Computed values

DFT (r2SCAN) predicts that tetragonal BaGa₄Al₃ [P4/mmm, tetragonal] has an interband ε2 (3 eV) of 18 and an interband ε2 (5 eV) of 4.6. DFT (r2SCAN) gives tetragonal Sc₃ZrPt₄ [I4/mmm, tetragonal] an interband ε2 (0.5 eV) of 29, an interband ε2 (0.75 eV) of 12, an interband ε2 (1 eV) of 9.5, an interband ε2 (1.25 eV) of 13, an interband ε2 (1.5 eV) of 11 and an interband ε2 (2 eV) of 7.5. DFT (r2SCAN) gives rhombohedral CaHf₄S₈ [R-3m, rhombohedral] an interband ε2 (0.5 eV) of 8.6, an interband ε2 (0.75 eV) of 1.4, an interband ε2 (1 eV) of 0.41, an interband ε2 (1.25 eV) of 0.11, an interband ε2 (1.5 eV) of 0.05 and an interband ε2 (2 eV) of 0.05. DFT (r2SCAN) predicts that MoPt5Zn4 [P4/mmm] has an interband ε2 (0.5 eV) of 71, an interband ε2 (0.75 eV) of 55, an interband ε2 (1 eV) of 50, an interband ε2 (1.25 eV) of 31, an interband ε2 (1.5 eV) of 27 and an interband ε2 (2 eV) of 20.